First-principles data

We ran PBEsol, harmonic on LiBeSb [F-43m] (element: Sb) and found that its PBEsol rms displacement of Sb along one axis at 298 K is 0.076 Å. When Sr2Ca6P [Fm-3m] is calculated with r²SCAN, the net magnetization is 0.13 Bohr magnetons per atom. We ran r²SCAN on ZrLi2P2 [P-3m1] and found that its mass per unit volume is 3.25 g/cc, its decomposition energy ΔEd (compound minus competing phases) is -23 meV/atom and its cohesive energy of the solid is 4.21 eV/atom. We ran r²SCAN on InHgMg [I4mm] and found that its solar absorptivity of a planar surface is 11 %, its Q_LSP (−ε′/ε″) at 250 nm is 3.42, its power reflection coefficient at 250 nm is 81 %, its luminous transmittance in daylight (10 nm film) is 19 % and its difference in %R between polarizations (λ = 250 nm) is 0 points. When rock-salt ScN [Fm-3m] is calculated with a calculation of effective masses (r2SCAN on HSE06's structure, without spin-orbit coupling), the ⟨mh*⟩ is 0.42 mₑ, the electron density-of-states effective mass is 0.73 mₑ, the m*e along the lightest axis is 0.25 mₑ, the m*e along the heaviest axis is 0.25 mₑ, the interband spacing to the next-higher band at the electron band edge is 4.85 eV and the density of states effective mass of holes mdh is 0.97 mₑ. When ScAuSi [F-43m] is calculated with r²SCAN, the calculated lowest direct bandgap is 1.67 eV. When TaMgN2 [P63/mmc] is calculated with r²SCAN, the mass per unit volume is 9.34 g/cc, the decomposition energy ΔEd (compound minus competing phases) is 67 meV/atom, the cohesive energy of the solid is 6.11 eV/atom and the total density of states (TDOS) at EF is 0.32 per eV per atom. When Zn2PCl [Pmc21] is calculated with r2SCAN+rVV10, the net magnetization is 0.00 Bohr magnetons per atom.